Computed values

LDA on r2SCAN+rVV10 geometries run on unsupported 4-cation-layer (001) slab cleaved from ferroelectric o-Hf0.5Zr0.5O2 (Pca21), polar axis along c, alternating Hf and Zr planes, 2 H2O adsorbed on each surface and 1 H⁺ transferred from the positive to the negative surface per 26 Å² cell (remark: not checked against measurements; sensitive to the arrangement of H) finished: vacuum level at the polarization's positive face minus that at its negative face = 0.38 eV
HSE06 on r2SCAN+rVV10 geometries run on unsupported 4-cation-layer (101) slab cleaved from ferroelectric o-HfO2 (Pca21), spontaneous polarization along c, positive termination takes up 1 OH⁻ and negative termination 1 H⁺, both per 36 Å² (remark: not checked against measurements; sensitive to the arrangement of H) finished: vacuum level at the polarization's positive face minus that at its negative face = -0.10 eV, change in ionisation energy from the bare film (from the bulk band edge, mean of both faces) = 0.01 eV